First-principles data

DFT (PBE) gives D022 NbGa3 (10 GPa) an electronic density of states near the Fermi level (within about 0.2 eV) of 0.152 states/eV per atom and a mean magnitude of the group velocity on the Fermi surface of 3.645 10⁵ m/s. SCAN gives TaVSe5 (space group Pm) (at 4 GPa) an electronic density of states near the Fermi level (within about 0.2 eV) of 0.578 states/eV per atom, a spin polarization near the Fermi level of 34.12 % and a highest spin magnetic moment among all atomic sites of 1.227 μB. DFT (PBE) gives RuCuAl4 (space group P4/mmm) an electronic density of states near the Fermi level (within about 0.2 eV) of 0.358 states/eV per atom. DFT (PBE) gives Nb4CN3 (space group No. 6) ((100)-plane biaxial strain: -1.5%, cell clamped out of plane) an electronic density of states near the Fermi level (within about 0.2 eV) of 0.432 states/eV per atom, a strain energy per atom of 11.05 meV/atom and a half-trace of the in-plane stress tensor (compression negative) of -9.850 GPa. DFT (r2SCAN) gives TiMoSe2S2 (space group No. 187) (-1% (0001) biaxial strain) an electronic density of states near the Fermi level (within about 0.2 eV) of 0.134 states/eV per atom. DFT (PBE) predicts that purple plague (AuAl2) (space group Fm-3m) (+0.75% uniaxial strain along [001]) has an electronic density of states near the Fermi level (within about 0.2 eV) of 0.308 states/eV per atom, a mean magnitude of the group velocity on the Fermi surface of 10.88 10⁵ m/s, a strain energy per atom of 0.225 meV/atom and a tension-positive uniaxial stress of 0.517 GPa. PBE+D3(BJ) predicts that NbWS4 (space group Cm) (+3.6% shear strain between [001] and [010]) has an electronic density of states near the Fermi level (within about 0.2 eV) of 0.453 states/eV per atom, a strain energy per atom of 6.005 meV/atom and a τ_shear of 2.971 GPa. DFT-LDA gives RuNiSi4 (space group P4/mmm) an electronic density of states near the Fermi level (within about 0.2 eV) of 0.347 states/eV per atom. PBE+D3(BJ) gives InVP2I2 (space group No. 187) (+1% (0001) biaxial strain) an electronic density of states near the Fermi level (within about 0.2 eV) of 0.467 states/eV per atom, a strain energy per atom of 1.901 meV/atom and a half-trace of the in-plane stress tensor (compression negative) of 1.245 GPa. revPBE predicts that FeAu7 (space group No. 229) has an electronic density of states near the Fermi level (within about 0.2 eV) of 0.820 states/eV per atom, a spin polarization near the Fermi level of -54.73 % and a highest spin magnetic moment among all atomic sites of 3.092 μB. DFT (PBE) gives BaCaRuO4 (space group I4mm) an electronic density of states near the Fermi level (within about 0.2 eV) of 0.514 states/eV per atom. vdW-DF-cx gives ordered IrGe0.25Si0.75 (space group No. 146) (remark: doubtful) an electronic density of states near the Fermi level (within about 0.2 eV) of 0.104 states/eV per atom. DFT (PBEsol) predicts that Sb2V2P3Cl3 (space group No. 25) (0.5 GPa) has an electronic density of states near the Fermi level (within about 0.2 eV) of 0.682 states/eV per atom, a spin polarization near the Fermi level of 37.02 % and a highest spin magnetic moment among all atomic sites of 1.673 μB. DFT (PBEsol) gives L1₁-ordered PtCu (12 GPa) an electronic density of states near the Fermi level (within about 0.2 eV) of 0.397 states/eV per atom, a mean magnitude of the group velocity on the Fermi surface of 7.781 10⁵ m/s, an isotropically averaged Drude plasma energy of 7.347 eV, an ab-plane unscreened plasma frequency of 8.233 eV, a ħω_p,c of 5.133 eV and a ⟨ρλ⟩ (orientational average) of 7.760 10⁻¹⁶ Ω m². PBE+D3(BJ) gives SnPt2Se6 (space group No. 164) (ε = -2.4% along [1-100], all other strain components zero) an electronic density of states near the Fermi level (within about 0.2 eV) of 0.168 states/eV per atom, a strain energy per atom of 5.893 meV/atom and a tension-positive uniaxial stress of -3.719 GPa. DFT (PBEsol) gives BaLi4La (space group No. 216) an electronic density of states near the Fermi level (within about 0.2 eV) of 1.131 states/eV per atom.